DFT results

formula & case & method & remark & lg(r_net / s⁻¹) per site, competing pathways excluded, T = 150 °C & lg(r_net / s⁻¹) per site, competing pathways excluded, T = 250 °C & lg(r_net / s⁻¹) per site, competing pathways excluded, T = 350 °C & lg(r_net / s⁻¹) per site, competing pathways excluded, T = 450 °C \\
\hline
a-SiO2 slab with 4.1 surface OH per nm² & reaction OH* + BuPO3H2 → O2P(OH)Bu* + H2O (BuPO3H2 = butylphosphonic acid), 1.45 nm² cell, gas at 10 Pa & transition-state theory on optB88-vdW//r2SCAN+rVV10 & r2SCAN+rVV10 missed its lab check on sticking probabilities; one patch of a glass that a learned potential made; the slab has a lower form & -0.2 & 1.5 & 0.7 & 0.0 \\